First-principles data

Calculations on ordered K0.6Na0.4Cl (Immm, No. 71) (uniaxially strained by +1% along [010]) with PBE yield an E_strained − E_unstrained of 0.343 meV atom⁻¹ and a stress along the uniaxial loading direction (positive for tension) of 0.361 GPa. With PBE, we obtain for Sc2SeTe2 (P-6m2, No. 187) ((0001)-plane biaxial strain: +2%, cell clamped out of plane) an E_strained − E_unstrained of 10.17 meV atom⁻¹ and an avg. in-plane stress (+ = tension) of 2.484 GPa. Calculations on CuAu-I ordered InGaAs2 (P-4m2) (-0.75% biaxial strain in the (001) plane) with revPBE yield an E_strained − E_unstrained of 0.888 meV atom⁻¹ and an avg. in-plane stress (+ = tension) of -0.629 GPa. Calculations on Rb2InCuCl6 (Fm-3m) (-1.2% biaxial strain in the (001) plane) with r2SCAN yield an E_strained − E_unstrained of 0.933 meV atom⁻¹ and an avg. in-plane stress (+ = tension) of -0.519 GPa. With GFN1-xTB (tight binding), we obtain for In6As5N (P31m, No. 157) ((0001) in-plane biaxial strain of -1.2%) an E_strained − E_unstrained of 2.108 meV atom⁻¹ and an avg. in-plane stress (+ = tension) of -1.098 GPa. With PBEsol, we obtain for ordered AlSb0.75P0.25 (P-43m, No. 215) ((001) in-plane biaxial strain of -3%) an E_strained − E_unstrained of 14.51 meV atom⁻¹ and an avg. in-plane stress (+ = tension) of -2.956 GPa. Calculations on aluminium thiophosphate (I222, No. 23) ((001) in-plane biaxial strain of +2.4%) with LDA (remark: doubtful: it relaxed to a cell whose proportions differ from the given one's by over 8%) yield an E_strained − E_unstrained of 4.524 meV atom⁻¹ and an avg. in-plane stress (+ = tension) of 1.456 GPa. With Tersoff (force field), we obtain for α-cristobalite silicon(IV) oxide (P41212, No. 92) ((110) in-plane biaxial strain of +2%) an E_strained − E_unstrained of 2.677 meV atom⁻¹ and an avg. in-plane stress (+ = tension) of 1.425 GPa.